Computed values

A15 Cr3Ge was studied in DFT-r2SCAN, where its ρ equals 7.43 g/cm3, its decomposition energy (negative if stable) equals 37 meV atom⁻¹, its atomisation energy per atom equals 3.56 eV per atom and its density of states at the Fermi energy equals 0.61 per eV per atom. In experiments on it, the density is 7.28 g/cm³ (cubic).
Within DFT-r2SCAN, rock-salt BaTe [No. 225] (nonmagnetic calculation) is found to have a ρ of 4.99 g/cm3 and an atomisation energy per atom of 4.27 eV per atom. When BaTe (Fm-3m) is measured, the density is 5.13 g/cm³ (298 K) and the cohesive energy is 707 kJ/mol (heats of formation).
Nd2AgSe [No. 166] was studied in r2SCAN+rVV10, where its ρ equals 7.16 g/cm3, its decomposition energy (negative if stable) equals 99 meV atom⁻¹ and its density of states at the Fermi energy equals 0.77 per eV per atom.
LaCoNi4 [Cmmm] was studied in DFT-r2SCAN, where its ρ equals 8.42 g/cm3, its decomposition energy (negative if stable) equals 33 meV atom⁻¹, its atomisation energy per atom equals 4.72 eV per atom and its density of states at the Fermi energy equals 0.61 per eV per atom.
Within DFT-r2SCAN, Ti5SiSb2 [No. 140] is found to have a ρ of 6.14 g/cm3, a decomposition energy (negative if stable) of -35 meV atom⁻¹, an atomisation energy per atom of 4.85 eV per atom and a density of states at the Fermi energy of 0.79 per eV per atom.
Cs8MnAu8I15Br8 [No. 1] was studied in HSEsol, where its ρ equals 5.61 g/cm3 and its decomposition energy (negative if stable) equals 48 meV atom⁻¹.
Ge3Si [No. 115] was studied in DFT-r2SCAN, where its ρ equals 4.63 g/cm3, its decomposition energy (negative if stable) equals 8 meV atom⁻¹ and its atomisation energy per atom equals 4.07 eV per atom.
BaSr3Bi2O [No. 107] was studied in DFT-r2SCAN, where its ρ equals 5.95 g/cm3, its decomposition energy (negative if stable) equals -3 meV atom⁻¹ and its atomisation energy per atom equals 3.86 eV per atom.